Simulation summary

1. Cs$_2$Ti$_2$As$_2$O [C2/m]: DFT (r2SCAN) (remark: the magnetic order is undecided) net magnetic moment μ 0.0 μB per atom
2. Li2BiO3 [C2]: DFT (r2SCAN) ion-clamped dielectric constant (r²SCAN) 5.92
3. Cs3AuSn2Sb2 [Cmm2]: DFT (r2SCAN) net magnetic moment μ 0.0 μB per atom
4. SrTcAsF [P4/nmm]: DFT (r2SCAN) calculated density 6.27 g/cm3, energy relative to competing phases 0 meV atom⁻¹, cohesive energy of the solid 4.95 eV atom⁻¹, total density of states (TDOS) at E$_F$ 0.28 per eV per atom
5. Tl$_3$TmTeSe$_5$ [Cm]: hybrid DFT (HSE06) (remark: 4f levels left out) theoretical E$_g$^dir 0.88 eV
6. NaLaCr$_2$O$_8$ (sodium lanthanum chromium oxide) [I$\bar{4}$]: DFT (r2SCAN) calculated density 4.18 g/cm3, cohesive energy of the solid 5.28 eV atom⁻¹
7. Sr$_2$SnS$_4$ (strontium tin sulfide) [Ama2]: DD-r2SCANH with spin-orbit coupling energy by which the lowest direct gap exceeds the band gap with the DD-r2SCANH functional 0.00 eV
8. CuCo$_2$O$_4$H [R$\bar{3}$m]: r2SCAN+rVV10 shear modulus 75 GPa, tensile modulus 201 GPa
9. U$_2$ONS$_2$ [P$\bar{4}$m2], compare: mixture: DFT (PBEsol) DFT energy gap at the PBEsol level 0.00 eV
10. NbVSi$_4$ (niobium vanadium silicide) [P6$_4$22]: DFT (r2SCAN) cell volume per atom 14 Å^3/atom
11. CaMn3Pt4O12 [Im-3]: DFT (r2SCAN) (remark: the magnetic order is undecided) largest local moment 3.46 μ_B, magnetisation μ$_{0M}$ 0.78 T, magnitude of the spin polarisation of the Fermi-level density of states 80 %, ferromagnetic stabilization energy relative to the lowest competing magnetic order 1 meV per magnetic atom
12. K2PdF4 [C2/m]: DFT (r2SCAN) net magnetic moment μ 0.0 μB per atom